| Formula | Case | Theory | Remark | Result |
|---|---|---|---|---|
| SiH₂I adsorbed on the Ni/Si-terminated (111) surface of NiSi precovered with 1.3 iPr-amd per nm² | 1.54 nm² cell, iPr-amd: N,N'-diisopropylacetamidinate | optB88-vdW//rev-vdW-DF2 | the same calculation in rev-vdW-DF2 missed its lab check on clean surfaces | formation energy relative to SiH₄(g), HI(g) and H₂(g) -1.72 eV |
| atomic Si adsorbed on Si-terminated NbSi2(10-12) precovered with 13.7 Si per nm² | 1.53 nm² cell | rev-vdW-DF2 | this method missed its lab check on clean surfaces; the surface itself rearranges; the layer has a lower arrangement that the search missed | formation energy with SiH₄(g) and H₂(g) as reference states -0.15 eV; change in adsorption energy relative to the clean surface (positive = weaker binding) 0.18 eV |
| interstitial hydrogen near the interface between amorphous Al₂O₃ and monolayer MoS₂ | 5.7 Å into the amorphous Al2O3 from interface 2, bonded to 1 O at charge +1, bonded to 2 Al at charge -1, Fermi level at the VBM of monolayer MoS2, against H2 molecules | HISS | one site in one model; not checked against measurements | formation energy for a defect charge of 0 2.41 eV; formation energy for a defect charge of -1 2.86 eV |
| cyclo[C(O)CCHCHCHCH](ads) on Ir(100) | - | RPBE//rev-vdW-DF2 | the same calculation in rev-vdW-DF2 missed its lab check | formation energy relative to H₂O(g), CH₄(g) and H₂(g) 8.14 eV |
| Ga at the Si site near the Si₃N₄-on-Al₀.₂₅Ga₀.₇₅N polar-face interfaces | 3.7 Å into the amorphous Si3N4 from interface 2, the N face, (000-1), of Al0.25Ga0.75N against Si3N4, at a site bonded to 4 N, Fermi level at the VBM of Al0.25Ga0.75N, against α-Ga and Si | HISS | one site in one model; a hybrid's energy for a metal is a doubtful reference; not checked against measurements | formation energy for a defect charge of -1 3.18 eV |
| AlClI adsorbed on Al/Cu-terminated η2-CuAl (001) (b < c < a axis convention) | - | optB88-vdW//rev-vdW-DF2 | the same calculation in rev-vdW-DF2 missed its lab check | energy of formation from Al(s), HCl(g), HI(g) and H₂(g) -3.58 eV |
| CH₂C(CH₂)NH* on Hf/N-terminated HfN(100) | - | RPBE//rev-vdW-DF2 | the same calculation in rev-vdW-DF2 missed its lab check | formation energy relative to CH₄(g), NH₃(g) and H₂(g) 2.84 eV |
| COOH adsorbed on the Mo(110) surface precovered with 10.7 × 10^14 CO/cm² | 1.12 nm² cell | rev-vdW-DF2 | this method missed its lab check on clean surfaces | formation energy relative to H₂O(g), CH₄(g) and H₂(g) 1.45 eV; change in adsorption energy relative to the clean surface (positive = weaker binding) 0.89 eV |
| interstitial N₂ molecule in a-InZnO with In:Zn = 1:5 | at a site beside a void where it rests at charge 0 as an N2 molecule, with N bonded to no metal, and N bonded to Zn at 2.23 Å, Fermi level at the conduction band minimum, against N2 gas | DD-PBE0 | a learned potential made the glass; not checked against measurements; without dispersion; one site in one model; includes a lasting rearrangement of the glass | energy of formation for charge state 0 1.18 eV |
| substitutional silicon (Si_Ga) near the interface in an amorphous Al₂O₃-on-InGaZnO₄ stack, both layers amorphous | 0.3 Å into the amorphous InGaZnO4 from interface 2, at a site bonded to 5 O, Fermi level at the VBM of amorphous InGaZnO4, against Si and α-Ga | HSE06 hybrid DFT | one site in one model; not converged with the cell's size; a hybrid's energy for a metal is a doubtful reference; not checked against measurements | formation energy for a defect charge of +2 -5.71 eV |
| Zr on Al's site near the interface of amorphous ZrO2 on amorphous Al2O3 | 1.0 Å into the amorphous Al2O3 from interface 1, at a site bonded to 5 O, Fermi level at the VBM of amorphous ZrO2, against hcp Zr and fcc Al | r2SCAN meta-GGA | one site in one model; not converged with the cell's size; not checked against measurements | formation energy for a defect charge of -1 4.19 eV |
| substitutional nitrogen (N_O) near the interface in an amorphous HfO₂-on-InGaZn₄O₇ stack, both layers amorphous | 1.7 Å into the amorphous HfO2 from interface 2, at a site bonded to 3 Hf, Fermi level at the VBM of amorphous InGaZn4O7, against N2 molecules and O2 molecules | r2SCAN meta-GGA | one site in one model; includes a wider rearrangement of the stack; not converged with the cell's size; not checked against measurements | formation energy for a defect charge of +5 -1.75 eV; formation energy for a defect charge of +4 -0.27 eV; formation energy for a defect charge of +3 1.87 eV |
| NiCl adsorbed on Si-terminated NiSi2(111) precovered with 15.6 Ni per nm² | 1.15 nm² cell | r2SCAN+rVV10//rev-vdW-DF2 | the same calculation in rev-vdW-DF2 missed its lab check on clean surfaces | formation energy (reference species: Ni(s), HCl(g), H₂(g)) -0.97 eV; change in adsorption energy relative to the clean surface (positive = weaker binding) 0.45 eV |
| CH₃N(CH₂)CH₂ adsorbed on θ-CuAl₂(101) (Al/Cu-terminated) | - | RPBE//rev-vdW-DF2 | the same calculation in rev-vdW-DF2 missed its lab check | formation energy relative to CH₄(g), NH₃(g) and H₂(g) 4.32 eV |
| HCOO adsorbed on Ru(0001) precovered with 1.9 (MeCp) per nm² | 1.59 nm² cell | optB88-vdW//rev-vdW-DF2 | the same calculation in rev-vdW-DF2 missed its lab check on clean surfaces | formation energy relative to H₂O(g), CH₄(g) and H₂(g) 0.27 eV |
| Ni(CH3CH(CH2)NCHCHNCH(CH3)CH3)(iPr-dad) adsorbed on Al-terminated NiAl(100) | iPr-dad: 1,4-diisopropyl-1,4-diazabutadiene | optB88-vdW//rev-vdW-DF2 | the same calculation in rev-vdW-DF2 missed its lab check | energy of formation from Ni(s), CH₄(g), NH₃(g) and H₂(g) 8.89 eV |